First-principles data

baddeleyite-type hafnium oxide, point defect Ni_Hf, charge +2, spin 1, about C1 symmetry, nucleus: Ni with 6 O at 1.84 to 2.01 Å, part of the defect, 1.94 Å from the atom with the most spin by r2SCAN on HSE06 geometries (remark: a lower, rearranged state exists) -> net spin on the atom (in its Voronoi cell) -0.010 electrons
outward hydrogen transport at the (100)-oriented copper surface, H coverage 1.7 atoms/nm², from the most stable site at 2.15–4.3 Å depth to the most stable subsurface site up to 2.15 Å deep, tunneling neglected by rev-vdW-DF2 + harmonic transition-state theory -> log10 of the rate constant in s⁻¹ (200 °C) 8.2, log10 of the rate constant in s⁻¹ (300 °C) 9.0, log10 of the rate constant in s⁻¹ (400 °C) 9.6
ytterbium-doped Hf0.5Zr0.5O2 in the polar Pca2_1 phase, Yb on 12.5% of cation sites with compensating V_O on 3.12% of O sites, relaxed lattice parameters and positions (zero stress), one Hf14Zr14Yb4O62 SQS, no configurational averaging by LDA (remark: not checked against measurements) -> Hill bulk modulus 225 GPa, Hill shear modulus 91 GPa
O vacancy in amorphous In–Ga–Zn–O with a cation ratio In:Ga:Zn of 2:1:1, realization no. 4 of the 171-atom cell by HISS (remark: a learned potential made the glass; not checked against measurements; the highest saddle's energy is only estimated; corrected for the glass's own relaxation) -> long-range migration barrier from the deepest site (charge +2) 1.16 eV
an isolated pair of neutral Be and Os atoms, lowest electronic state found, classical scattering by the repulsive part of the potential, by centre-of-mass energy by scalar-relativistic r2SCAN (remark: not checked against measurements) -> momentum-transfer cross section (at 100 eV) 2.34 Å², momentum-transfer cross section (at 300 eV) 1.33 Å², momentum-transfer cross section (at 1000 eV) 0.629 Å², momentum-transfer cross section (at 3000 eV) 0.279 Å²
gas-phase dissociative ionization e⁻ + TiCpBr → TiBr⁺ + Cp + 2 e⁻ by ωB97M-V//ωB97X-D3(BJ) (remark: not checked against measurements; unsure, as CCSD(T) disagrees) -> thermochemical threshold energy at 0 K 11.52 eV
rhombohedral yttrium oxyfluoride (space group R-3m, No. 166), point defect Ru_i by DD-RSH-CAM (remark: a lower state may be missing; the carriers may be the host's own; a charge may not be stable; this method missed its lab check) -> highest stable charge 5 e
Y2O3(111) (bixbyite, hydroxylated, bridging OH: 3.1 nm⁻²), surface Y atom (bonded to 6 O, and to Cl of the adsorbate; 1.2 Å below the adsorbate-free surface's top heavy atom) beside the adsorbed product of the step O-H* + HfCl4 → O-HfCl3* + HCl, coverage 0.52 × 10¹⁴ cm⁻² by r2SCAN on r2SCAN+rVV10 geometries (remark: the product may have lower forms) -> Bader charge of Y (ground state) 2.24 e, Bader charge of Y (with the core hole, counting its charge) 2.55 e
gas-phase dissociative ionization e⁻ + Me2O → OCH3 + CH3⁺ + 2 e⁻, parent molecule: dimethyl ether by PBE0-D3(BJ)//ωB97X-D3(BJ) -> thermochemical threshold energy at 0 K 13.35 eV
hydrogenation of the surface acac ligand to Hacac* by HCOOH*, leaving HCOO*, on Ir(111), Hacac: acetylacetone (enol), acac: acetylacetonate by RPBE//rev-vdW-DF2 -> activation barrier from the separately adsorbed reactants 0.16 eV
SiO2(101) (α-cristobalite, 4.9 single silanols/nm²), reaction O-SiHMe2* + H → O-SiHMe(CH2)* + H2 (hydrogen abstraction by a radical; following O-H* + SiH2Me2 → O-SiHMe2* + H2; the grafted Si is bonded to one O of the surface), 1.63 nm² surface cell by rev-vdW-DF2//r2SCAN+rVV10 (remark: not checked against measurements) -> reaction energy (from the separated reactants to the separated products) -0.15 eV, reaction energy (from the separated reactants to the adsorbed products, before desorption) -0.18 eV, desorption energy of the gaseous product 0.03 eV
amorphous ternary oxide containing gallium and zinc in a mole ratio of 1 to 1, O atom (bonded to 1 Ga and 3 Zn; 2.90 Å from the defect) at interstitial H (charge -1; as H on metal; nearest metals Ga at 1.6 Å, Ga at 2.2 Å, Ga at 3.0 Å, Zn at 3.1 Å and Zn at 3.3 Å) by r2SCAN (remark: not checked against measurements; a learned potential made the glass; usually not the lowest form at this charge; without the cell's charged background, about 0.2 eV higher per unit of positive charge; with the core hole its sign may differ) -> initial-state O 1s binding-energy shift (relative to its element's mean in the defect-free film) 0.17 eV, initial-state O 1s binding-energy shift (relative to the same atom without the defect) -0.03 eV